Computed values

When a Co_{Cr} center in HfNbCr₄ (F4̄3m) (1 out of 16) is calculated with SevenNet-l3i5 (machine-learned potential), the energy of substitution is -0.1 eV.
When the (112̄0) surface of BaPdAs (P6̄m2) (film 10.8 angstroms in thickness) is calculated with r2SCAN+SOC, the average DOS within approximately ±0.2 eV of the Fermi level is 0.754 states/eV per atom.
We ran DFT-r2SCAN on a W_{Ga} center (site 2 of 2) in CaGa₄O₇ (C2/c) (1 out of 8) and found that its net spin magnetisation per cell is 1 μ_B and its largest atomic spin magnetic moment is 0.442 μ_B.
We ran DFT-PBEsol on MnNi₆In (P4/mmm) and found that its average DOS within approximately ±0.4 eV of the Fermi level is 1.160 states/eV per atom, its spin polarization near the Fermi level is 2.84 % and its largest atomic spin magnetic moment is 3.014 μ_B.
When the (0 0 1) surface of VNi (P4/nmm) (film 10.8 angstroms in thickness) is calculated with MEAM (force field), the surface energy per unit area is 2.6 J/m^2.
When the (101̄1) surface of Ta₂Nb₅Co₆ (R3̄m) (film 12.6 angstroms in thickness) is calculated with SG4, the average DOS within approximately ±0.2 eV of the Fermi level is 1.288 states/eV per atom.
We ran DFT-r2SCAN on the (11-20) surface of CuAl3 (R-3m) (4.2 Å film) and found that its average nearest-neighbor distance is 2.637 angstrom, its film thickness t from the outermost nuclear positions is 2.885 angstrom and its shortest interatomic contact is 2.472 angstrom.
When the (101̄0) surface of CdGa₂HfO₆ (P3̄m1) (film 8.9 angstroms in thickness) is calculated with DFT-PBEsol, the computed minimum vertical band gap is 1.351 eV.